Simulation summary

At the rev-vdW-DF2 on r2SCAN+rVV10 geometries level, one Rh atom on a free-standing pristine WS2 monolayer with the trigonal prismatic 1H structure (remark: the same calculation in r2SCAN+rVV10 missed its lab check) shows a binding energy at the global-minimum site with respect to the free atom, positive if bound of 2.99 eV and a saddle-point energy for permeation relative to the free atom of 1.64 eV.
According to rev-vdW-DF2 on r2SCAN+rVV10 geometries, lone Cu atom on a substrate-free pristine GaSe single layer (remark: the same calculation in r2SCAN+rVV10 missed its lab check) has a binding energy at the global-minimum site with respect to the free atom, positive if bound of 1.35 eV and a saddle-point energy for permeation relative to the free atom of -0.58 eV.
According to r2SCAN+rVV10, single Sc atom on bicrystalline freestanding monolayer h-BN, 21.8° tilt boundary, 5-7 ring structure with B-B bonds (remark: this method missed its lab check) has a binding energy at the global-minimum site with respect to the free atom, positive if bound of 1.60 eV, a saddle-point energy for permeation relative to the free atom of 1.70 eV, an energy at the most stable site relative to bulk Sc of 2.60 eV, a ΔE_TS for passing through the sheet (ref. bulk Sc) of 5.90 eV, an energy relative to an adatom on the pristine sheet at its deepest site of -0.95 eV and a transition-state energy of through-layer migration, adatom on the pristine layer as reference of 2.35 eV.
At the DFT (r2SCAN) level, the F-H pair (F off-centre on a vacant Al site and interstitial H) in Al (space group Fm-3m) (108-site supercell, 2.66 Å apart, sharing 1 host neighbour, F beside 3 Al, H beside 4 Al) (remark: not checked against measurements; may include binding to the vacancy beside F; the interaction reaches far, so further shells and periodic images may matter) shows a binding energy (positive for attraction) of 0.030 eV.
According to RPBE on rescaled r2SCAN geometries, the substitutional-interstitial Al-O pair (Al on the Rh site) in metallic rhodium (Rh) (space group Fm-3m) (108-site supercell, pair separation 4.18 Å, 1 common host neighbor, O coordinated by 4 Rh) (remark: not checked against measurements; the interaction reaches far, so further shells and periodic images may matter) has a binding energy (positive for attraction) of 0.093 eV.
At the rev-vdW-DF2 on r2SCAN+rVV10 geometries level, Zn adatom on freestanding h-BN (monolayer) with a four-atom pore, made by removing one N and its three neighbours, with all 6 rim atoms replaced by O (remark: the same calculation in r2SCAN+rVV10 missed its lab check) shows a binding energy at the global-minimum site with respect to the free atom, positive if bound of 0.14 eV, a saddle-point energy for permeation relative to the free atom of 1.30 eV, an energy relative to an adatom on the pristine sheet at its deepest site of -0.02 eV and a transition-state energy of through-layer migration, adatom on the pristine layer as reference of 1.42 eV.
At the r2SCAN+rVV10 level, Cu adatom on free-standing 1L 1H-MoSe2 with a MoSe6 nanopore (one Mo and all six Se bonded to it absent) (remark: this method missed its lab check; the empty opening is metastable) shows a binding energy at the global-minimum site with respect to the free atom, positive if bound of 4.45 eV, an energy at the most stable site relative to bulk Cu of -0.31 eV and an energy relative to an adatom on the pristine sheet at its deepest site of -2.83 eV.
At the HSE06+rVV10 on r2SCAN+rVV10 geometries level, an isolated Ru atom on suspended single-layer h-BN containing a hexavacancy (one hexagonal ring removed) (remark: the same calculation in r2SCAN+rVV10 missed its lab check) shows a binding energy at the global-minimum site with respect to the free atom, positive if bound of 5.80 eV and an energy relative to an adatom on the pristine sheet at its deepest site of -4.99 eV.